DFT results

According to DFT (r2SCAN), Pt2Au (I4/mmm) (on the lattice of Pt2Pd) has a ρ0λ within the basal plane of 5.833 10⁻¹⁶ Ω m² and a ρλ product along [001] of 6.829 10⁻¹⁶ Ω m². According to DFT (LDA), rhombohedral Hf2CS (R-3m) has a ρ0λ within the basal plane of 16.55 10⁻¹⁶ Ω m². At the SG4 level, hexagonal LaPtTe (P-6m2) shows a ρ0λ within the basal plane of 26.90 10⁻¹⁶ Ω m² and a ρλ product along [001] of 9.320 10⁻¹⁶ Ω m². According to DFT (r2SCAN), rhombohedral YCuZnAl (R3m) has a ρ0λ within the basal plane of 11.93 10⁻¹⁶ Ω m² and a ρλ product along [001] of 16.95 10⁻¹⁶ Ω m². At the DFT (r2SCAN) level, tetragonal Ti3Si (I4/mmm) (at the lattice parameters of Ti3Ge) shows a ρ0λ within the basal plane of 12.31 10⁻¹⁶ Ω m² and a ρλ product along [001] of 14.84 10⁻¹⁶ Ω m². According to DFT (r2SCAN), tetragonal RuAl (P4/mmm) has a ρ0λ within the basal plane of 5.603 10⁻¹⁶ Ω m² and a ρλ product along [001] of 5.503 10⁻¹⁶ Ω m². According to DFT (r2SCAN), Pd2CuAl (I4/mmm) has a ρ0λ within the basal plane of 14.15 10⁻¹⁶ Ω m² and a ρλ product along [001] of 6.923 10⁻¹⁶ Ω m². According to DFT (r2SCAN), tetragonal TiNbNi (I4mm) has a ρ0λ within the basal plane of 11.87 10⁻¹⁶ Ω m² and a ρλ product along [001] of 14.03 10⁻¹⁶ Ω m². At the vdW-DF2 level, tetragonal Sr3Zn (P4/mmm) shows a ρ0λ within the basal plane of 26.91 10⁻¹⁶ Ω m² and a ρλ product along [001] of 25.79 10⁻¹⁶ Ω m². According to DFT (r2SCAN), tetragonal Mo2Ir (I4/mmm) has a ρ0λ within the basal plane of 8.629 10⁻¹⁶ Ω m² and a ρλ product along [001] of 11.10 10⁻¹⁶ Ω m². At the DFT (PBEsol) level, tetragonal Ag3Al (I4/mmm) shows a ρ0λ within the basal plane of 8.243 10⁻¹⁶ Ω m² and a ρλ product along [001] of 9.553 10⁻¹⁶ Ω m². According to DFT (PBEsol), fcc Ca ([111] axis strained uniaxially by +3%) has a ρ0λ within the basal plane of 11.56 10⁻¹⁶ Ω m², a ρλ product along [001] of 13.74 10⁻¹⁶ Ω m², an energy relative to the unstrained structure of 3.870 meV atom⁻¹ and a uniaxial stress (tension positive) of 1.067 GPa. At the DFT (r2SCAN) level, Ta (Im-3m) (-1% biaxial strain in the (111) plane) shows a ρ0λ within the basal plane of 4.311 10⁻¹⁶ Ω m², a ρλ product along [001] of 4.262 10⁻¹⁶ Ω m², an energy relative to the unstrained structure of 3.069 meV atom⁻¹ and an average in-plane stress (tensile positive) of -2.969 GPa. At the DFT (PBEsol) level, rhombohedral Sc2Cd2C (R-3m) shows a ρ0λ within the basal plane of 12.91 10⁻¹⁶ Ω m², a ρλ product along [001] of 20.52 10⁻¹⁶ Ω m², an isotropic Poisson ratio (VRH) of 0.298, a polycrystalline P-wave velocity of 4.508 km s⁻¹, an aggregate shear-wave velocity VS of 2.419 km s⁻¹ and a Debye temperature from elastic constants of 304.6 K. At the DFT (r2SCAN) level, tetragonal WRu2Pd (P4/mmm) shows a ρ0λ within the basal plane of 8.873 10⁻¹⁶ Ω m² and a ρλ product along [001] of 11.74 10⁻¹⁶ Ω m². At the DFT (PBEsol) level, hexagonal YAgSi (P63mc) shows a ρ0λ within the basal plane of 52.75 10⁻¹⁶ Ω m², a ρλ product along [001] of 110.1 10⁻¹⁶ Ω m², an isotropic Poisson ratio (VRH) of 0.257, a polycrystalline P-wave velocity of 5.241 km s⁻¹, an aggregate shear-wave velocity VS of 2.997 km s⁻¹ and a Debye temperature from elastic constants of 366.7 K. According to DFT (r2SCAN), body-centered cubic Li ([001] axis strained uniaxially by +2.4%) has a ρ0λ within the basal plane of 9.638 10⁻¹⁶ Ω m², a ρλ product along [001] of 9.655 10⁻¹⁶ Ω m², an energy relative to the unstrained structure of -0.149 meV atom⁻¹ and a uniaxial stress (tension positive) of -0.011 GPa. At the DFT (PBEsol) level, tetragonal TiIrNiZn (I-4m2) shows a ρ0λ within the basal plane of 45.05 10⁻¹⁶ Ω m², an isotropic Poisson ratio (VRH) of 0.336, a polycrystalline P-wave velocity of 5.251 km s⁻¹, an aggregate shear-wave velocity VS of 2.611 km s⁻¹ and a Debye temperature from elastic constants of 370.0 K. According to DFT (PBEsol), NiCu2 (I4/mmm) has a ρ0λ within the basal plane of 6.108 10⁻¹⁶ Ω m² and a ρλ product along [001] of 8.443 10⁻¹⁶ Ω m². According to DFT (PBEsol), tetragonal NiZnAl (P42/mmc) has a ρ0λ within the basal plane of 8.759 10⁻¹⁶ Ω m², a ρλ product along [001] of 13.69 10⁻¹⁶ Ω m², an isotropic Poisson ratio (VRH) of 0.279, a polycrystalline P-wave velocity of 5.957 km s⁻¹, an aggregate shear-wave velocity VS of 3.298 km s⁻¹ and a Debye temperature from elastic constants of 447.9 K. According to DFT (r2SCAN), tetragonal Ti2Sn (I4/mmm) has a ρ0λ within the basal plane of 20.26 10⁻¹⁶ Ω m² and a ρλ product along [001] of 12.27 10⁻¹⁶ Ω m². According to DFT (r2SCAN), hexagonal YAgAs (P-6m2) has a ρ0λ within the basal plane of 16.09 10⁻¹⁶ Ω m² and a ρλ product along [001] of 16.11 10⁻¹⁶ Ω m². According to DFT (r2SCAN), YScTa (I4mm) has a ρ0λ within the basal plane of 13.99 10⁻¹⁶ Ω m² and a ρλ product along [001] of 23.08 10⁻¹⁶ Ω m². According to DFT (PBEsol), tetragonal Ir5Pt (P4/mmm) has a ρ0λ within the basal plane of 3.995 10⁻¹⁶ Ω m², a ρλ product along [001] of 5.475 10⁻¹⁶ Ω m², an isotropic Poisson ratio (VRH) of 0.269, a polycrystalline P-wave velocity of 5.305 km s⁻¹, an aggregate shear-wave velocity VS of 2.980 km s⁻¹ and a Debye temperature from elastic constants of 407.6 K.